Calculated properties

NH* dissociation to H* and N* on the Ir(100) surface by rev-vdW-DF2 (remark: this method missed its lab check) => forward barrier E<sub>a</sub>,fwd, referenced to the adsorbed reactant 1.15 eV
reaction chd* → cyclo[CH2CHCHCHCHCH]* + H* on Rh(111) precovered with 1.9 (Cp) per nm², 1.57 nm² cell, chd: 1,3-cyclohexadiene by harmonic transition-state theory on rev-vdW-DF2 (remark: this method missed its lab check on clean surfaces' barriers; may be too fast, as any rise to the separated fragments isn't counted) => log10(k<sub>1</sub>/s⁻¹), forward step, T = 200 °C 10.1, log10(k<sub>1</sub>/s⁻¹), forward step, T = 300 °C 10.6, log10(k<sub>1</sub>/s⁻¹), forward step, T = 400 °C 11.0
CuBe [Pm-3m], (111) surface, 15.4 Å slab, with a stepped cut in a cell of 3.78 × 6.54 Å by r2SCAN => electron work function 4.45 eV
reaction Al(CH3CH(CH2)CH3)(acac)* → Al(acac)* + CH3CH(CH2)CH3* on Al-terminated NiAl(100), acac: acetylacetonate by harmonic transition-state theory on r2SCAN+rVV10//rev-vdW-DF2 (remark: the same calculation in rev-vdW-DF2 missed its lab check on barriers) => log10(k<sub>1</sub>/s⁻¹), forward step, T = 200 °C -3.2, log10(k<sub>1</sub>/s⁻¹), forward step, T = 300 °C -0.4, log10(k<sub>1</sub>/s⁻¹), forward step, T = 400 °C 1.5, log10 k<sub>b</sub> (s⁻¹ per site, unit coverages) at 300 °C 3.6
zinc-blende GaAs [F-43m], F on As's site, net spin 1 μB at charge +1 and 0 μB at charge 0 by HISS (remark: one charge is never the lowest (negative U); it has rearranged away from the named sites; one vibration describes it poorly; from an extrapolated curve; such barriers missed their lab check, and real ones can be far lower) => activation barrier for capture of an electron at charge +1, Marcus model 0.01 eV, classical hole capture barrier at charge 0 from the configuration coordinate diagram 0.07 eV, Marcus barrier for hole capture in charge state 0 0.03 eV
amorphous SiO2 with 4.1 F per nm², etch step (*O)2SiF2 + CH3F(g) → (*O)SiF3 + *OCH3 (CH3F breaking the Si-O back bond; once the site has reacted with 1 HF), at the Si that starts bonded to F at 1.56, F at 1.57, O at 1.60 and O at 1.60 Å, whose 1.60 Å bond breaks, 1.45 nm² cell by HSE06-D3(BJ)//r2SCAN+rVV10 with a ωB97M-V cluster correction (remark: not checked against measurements; one patch of a glass that a learned potential made; one site of one small amorphous model; the surface is metastable, as it has a lower form) => ΔE<sub>ads</sub> prior to reaction (< 0 when bound) -0.30 eV, reaction energy from separated reactants to product -0.42 eV
V_O with 2 La replacing 2 adjacent Hf near the a-HfO<sub>2</sub>/a-SiO<sub>2</sub> interface, distance from interface 1 into the amorphous HfO<sub>2</sub>: 2.7 Å by HSE06 (remark: one site in one model; the glass itself may hold the carrier; includes a wider rearrangement of the stack; this method missed its lab check) => E(0/-1) − E<sub>V</sub>, with E<sub>V</sub> of amorphous HfO<sub>2</sub> 4.92 eV, E(-1/-2) − E<sub>V</sub>, with E<sub>V</sub> of amorphous HfO<sub>2</sub> 5.34 eV
hexagonal SiC [P6<sub>3</sub>mc], substitutional C on the Si site at the C core of the vacancy Frank partial, 4H, 1/4[0001] Burgers vector, ⟨11-20⟩ line, (0001) fault, lowest core configuration found, one defect per 12.3 Å of dislocation line by r2SCAN (remark: this method missed its lab check in Si) => binding energy to the dislocation in charge state 0 (positive = attractive) 2.05 eV